Simulation summary

Tl₃Sr₂YO₈ (P2₁/m)
functional: DFT-HSE06
computed Eg (direct): 2.05 eV

Sr(BF₄)₂ (strontium tetrafluoroborate) (P-4n2)
functional: DFT-HSE06
computed Eg (direct): 10.43 eV

Li₂HfO₃ (lithium hafnate) (C2/c)
functional: DFT-HSE06
computed Eg (direct): 6.10 eV
computed electronic band gap Eg with SOC included: 5.99 eV

Cs₃NaGe₉ (P4)
functional: DFT-HSE06
computed Eg (direct): 1.53 eV